{"compound": "kyanite (Al₂SiO₅)", "space_group": "P-1", "system": "+2% biaxial strain parallel to (001), zero out-of-plane strain", "method": "GGA-PBEsol", "remark": "doubtful: a label or description may not fit the structure that was computed", "hole mass (harmonic mean over directions) [m_e]": 2.707, "energy relative to the unstrained cell [meV/atom]": 8.809, "mean in-plane stress, positive in tension [GPa]": 7.772}
{"compound": "Al₂Se₃S₂", "space_group": "Cm", "method": "mBEEF", "hole mass (harmonic mean over directions) [m_e]": 0.461}
{"compound": "Hg3Ga2O6", "space_group": "R-3c", "method": "TASK", "remark": "doubtful", "hole mass (harmonic mean over directions) [m_e]": 4.768}
{"compound": "CsGeO₆Cl", "space_group": "P312", "system": "uniaxial strain ∥ [11-20]: +1.6%", "method": "GGA-PBEsol", "remark": "doubtful", "hole mass (harmonic mean over directions) [m_e]": 5.372}
{"compound": "C₂As₄O₄Se₃", "space_group": "C2/c", "method": "LDA", "remark": "doubtful", "hole mass (harmonic mean over directions) [m_e]": 1.053}
{"compound": "CsCuZnSe₂", "space_group": "Cmme", "method": "r²SCAN", "remark": "doubtful", "hole mass (harmonic mean over directions) [m_e]": 1.324}
{"compound": "R-phase BFO", "method": "r²SCAN+rVV10", "remark": "doubtful", "hole mass (harmonic mean over directions) [m_e]": 4.044}
{"compound": "Sr₅Se₂S₂Te", "space_group": "Immm", "method": "GGA-PBEsol", "hole mass (harmonic mean over directions) [m_e]": 0.427}
{"compound": "VS₂H", "space_group": "R3m", "system": "uniaxial strain ∥ [1-100]: +2%", "method": "LDA", "hole mass (harmonic mean over directions) [m_e]": 1.986}
{"compound": "InGaS₃", "space_group": "P6₁", "system": "at 4.5 gigapascals", "method": "GGA-PBEsol", "remark": "doubtful: two programs disagree under PBEsol", "hole mass (harmonic mean over directions) [m_e]": 1.142}
{"compound": "Mg₂MnAs₂O₈", "space_group": "P-1", "method": "r²SCAN", "hole mass (harmonic mean over directions) [m_e]": 4.947, "largest spin moment on one atom [μB]": 4.527}
{"compound": "Cd3PbS2Te2", "space_group": "R3m", "method": "WC", "hole mass (harmonic mean over directions) [m_e]": 0.282}
{"compound": "MgZnAg₄Si₂S₈", "space_group": "Amm2", "method": "GGA-PBEsol", "remark": "doubtful", "hole mass (harmonic mean over directions) [m_e]": 1.046}
{"compound": "AgAuCdSiS₄", "space_group": "I-4", "method": "r²SCAN", "hole mass (harmonic mean over directions) [m_e]": 0.854}
{"compound": "Ag₃InP₂O₈", "space_group": "C2/m", "method": "GGA-PBEsol", "remark": "doubtful", "hole mass (harmonic mean over directions) [m_e]": 5.053}
{"compound": "6H-zinc(II) sulfide", "experiment": "ZnS (phase not stated): hole mass = 0.59 m_e", "method": "LDA", "hole mass (harmonic mean over directions) [m_e]": 0.373}